| compound | system | method | ruthenium–chlorine distance for the bond that the reaction cleaves [Å] | Mayer bond order of the Ru–Cl bond broken in the reaction | boron–hydrogen distance for the bond that the reaction cleaves [Å] | Mayer bond order of the B–H bond broken in the reaction | Ru–H separation for the bond created by the reaction [Å] | ruthenium-hydrogen bond order from Mayer analysis for the bond that the reaction forms |
|---|---|---|---|---|---|---|---|---|
| an intermediate of the gas-phase ligand exchange RuHCl(CO)3 + BH3 → RuH2(CO)3 + BH2Cl | singlet, with both the old and the new bonds | ωB97X-D3(BJ) | 2.47 | 0.49 | 1.37 | 0.49 | 1.73 | 0.42 |